Computed values

C on Si's site with added H near the interface of nitrided SiO2 on 4H-SiC(11-20), 6.8 Å into the 4H-SiC from interface 1
functional: HSE06 hybrid DFT
remark: one site in one model; shallow levels aren't counted; the passivant doesn't stay bonded at the defect
most stable defect charge state at the valence-band edge of 4H-SiC: 1 e
thermodynamically stable charge state with the Fermi level at the 4H-SiC CBM: -1 e